Calculated properties

TlKBr$_2$ (P$\bar{3}$m1, #164); r2SCAN (remark: without LO-TO splitting); highest optical phonon frequency at Γ 129 cm⁻¹